- V_O near the interfaces of SiO2 on the two polar faces of 4H-SiC, 0.4 Å into the amorphous SiO2 from interface 2, the C face, (000-1), of 4H-SiC against SiO2, total charge 0, reaction: Si-C + H2O → Si-OH + H-C: RPBE (remark: one path at one site in one model; the top is that of the reactants' approach, before the bond breaks; not checked against measurements) forward barrier height 0.18 eV, reverse barrier 3.12 eV
- Si dangling bond backed by two O and one Si near the SiO2/Si(111) interface, 1.4 Å into the amorphous SiO2 from interface 1, total charge 0, reaction: Si-H → bare Si + H in a nearby bond: r²SCAN (remark: one path at one site in one model; the same calculation in HSE06 missed its lab check) forward barrier height 3.33 eV